At the DFT (PBEsol) level, hexagonal tungsten arsenide (WAs2) [P-6m2, no. 187] shows a bulk modulus of 120 GPa.
According to PET-OMat-S+D3(BJ) (machine-learned potential), SrMg5P4 [P-3m1] has a shear modulus (Hill average) of 36.16 GPa, a Young's modulus (Hill average) of 91.00 GPa, an elastic constant C11 of 113.7 GPa, an elastic constant C12 of 51.08 GPa, an elastic constant C13 of 33.57 GPa and an elastic constant C33 of 103.9 GPa.
At the DFT (PBEsol) level, SrAs3 [C2/m] shows a formation energy of -0.6 eV per atom.
At the optB88-vdW level, trigonal hafnium tin selenide (Hf2SnSe6) [P-3m1, no. 164] (biaxial ε_∥ = +1.5%, (0001) plane) (remark: without LO-TO splitting) shows a highest zone-center phonon frequency of 245 cm⁻¹.
At the DFT (PBEsol) level, orthorhombic Cu2AgPS4 [Pmn21, no. 31] (uniaxially strained by +2.4% along [010], zero transverse strain) (remark: doubtful) shows a mean electronic relative permittivity of 9.412 and a long-wavelength refractive index (mean over directions) of 3.068.
According to PET-MAD-S 1.6 (machine-learned potential), tetragonal intermetallic WPt2In [P4/mmm, no. 123] has a volume of 17 Å³ per atom.
At the HSE06+D3(BJ) level, Sb4AsPS4 [Cm] shows an energy of mixing from Sb2AsS2 and Sb2PS2 in the C2/m structure of 4.013 meV/atom.
According to DFT (PBEsol), trigonal Al2BP2As [P3m1, no. 156] (biaxial ε_∥ = -0.5%, (10-10) plane) (remark: without LO-TO splitting) has a highest zone-center phonon frequency of 701 cm⁻¹.
According to PET-OMAD-S (machine-learned potential), MgCd4Se5 [R3m] (-1.2% biaxial strain in the (0001) plane) has a lowest optical phonon at the zone centre (negative if imaginary) of 22.23 cm⁻¹.
According to DFT (PBEsol), KAg3ZrSe4 [P-43m] (+1.6% uniaxial strain along [110], other dimensions held) has a theoretical smallest direct gap of 1.666 eV.
At the MACE-MPA-0 (machine-learned potential) level, tetragonal niobium iron nickel silicide (NbFeNiSi2) [I-4m2, no. 119] (at the lattice parameters of ZrFeNiSi2) (remark: without LO-TO splitting) shows a highest zone-center phonon frequency of 429 cm⁻¹.
According to DFT (PBEsol), rhombohedral calcium bismuth zirconium oxide (CaBi2ZrO6) [R3, no. 146] has a bulk modulus of 91 GPa.
At the DFT (PBEsol) level, orthorhombic indium gallium antimonide (InGa2Sb3) [C2221, no. 20] shows a formation energy of -0.1 eV per atom.
According to PET-OMat-S (machine-learned potential), monoclinic barium calcium lead telluride (Ba2CaPbTe4) [P2/m, no. 10] has a formation energy of -1.4 eV per atom.
At the r2SCAN+D3(BJ) level, monoclinic Cu2B2SSe3 [C2, no. 5] shows a mean electronic relative permittivity of 8.607 and a long-wavelength refractive index (mean over directions) of 2.934.
At the DFT (PBEsol) level, orthorhombic scandium titanium selenide (Sc2TiSe4) [Cmmm, no. 65] shows a density of states within about 0.2 eV of the Fermi level of 0.616 states/eV per atom, a spin polarisation near the Fermi level of 34.53 %, a shear modulus (Hill average) of 43.40 GPa, a Young's modulus (Hill average) of 107.4 GPa, a largest spin moment on one atom of 0.570 μB and a Poisson's ratio (Hill average) of 0.238.